rev-vdW-DF2 predicts that the reaction Ir(EtCp)(CO)2* → Ir(cyclo[C(CHCH3)CHCHCHCH])(CO)2* + H* on Ir(111) precovered with 7.4 O per nm² (1.61 nm² cell) (remark: this method missed its lab check on clean surfaces' barriers) has an activation barrier relative to the adsorbed reactant of 0.93 eV, a TS energy vs. gas-phase reactant of -1.09 eV and a ΔEa,app (covered − clean), with gas-phase reference states of 1.98 eV.